First-principles data

* tetragonal ordered SrZr0.5Ti0.5O3 (#87): rigid-ion Morse (force field) volume 13.1 Å3/atom
* (110) tetragonal AlNiRuTi surface (#99), 8.6 Å thick film: DFT (LDA) density of states N(E) averaged over approximately EF ± 0.2 eV 0.492 states/eV per atom
* In2GaAl2N5 (R3m): r²SCAN+D3(BJ) calculated largest energy gap near the Fermi level 1.138 eV, calculated energy gap between occupied and unoccupied states 1.138 eV
* trigonal WTaS2Se2 (#156), neutral point defect V(S) (next to 3 W), 24-atom cell, chemical potentials of the pure elements: r²SCAN+D3(BJ) E_f 4.02 eV
* (010) orthorhombic NbTiSi2 surface (#71), 8.9 Å thick film: rev-vdW-DF2 (remark: doubtful: it includes the strain energy of another functional's geometry) specific surface energy 1.55 J/m²
* orthorhombic ordered Si0.5Ge0.5 (#40), neutral point defect V(Si) (next to 1 Ge and 3 Si), 32-atom supercell, Ge-rich conditions: PET-MAD-S 1.6 (machine-learned potential) (remark: doubtful: a label or description may not fit the structure that was computed) E_f 2.80 eV
* Au4Zn3Cd (R-3m): WC density of states N(E) averaged over approximately EF ± 0.4 eV 0.301 states/eV per atom
* cubic Ge7C (#215): DFT (LDA) density of states N(E) averaged over approximately EF ± 0.4 eV 0.084 states/eV per atom, Voigt–Reuss–Hill shear modulus 60.76 GPa, E_Hill 148.4 GPa, highest phonon frequency at q = 0 for the cell used in the calculation 509.7 cm-1, ΔH_mix from the Fd-3m end members Ge and C 314.4 meV atom⁻¹, VRH Poisson's ratio 0.222
* claudetite (As2O3) (P21/c), sheet, 2 layers: PBE+D3(BJ) VBM depth below vacuum 6.02 eV
* rutile HfO2 (P42/mnm): HSEsol calculated bandgap 5.41 eV [measured: HfO2 (amorphous): band gap 5.7 eV (electron energy loss spectroscopy)]
* (11-20) rhombohedral ordered MgTe0.25Se0.75 surface (#160), 4.3 Å thick film: DFT-PBEsol electron affinity (EA) 2.99 eV
* (111) silver surface, 11.7 Å thick film: PBE+D3(BJ) work function 4.50 eV [measured: work function 4.5 eV (single crystal, (111) face, 298 K, UPS secondary electron cutoff)]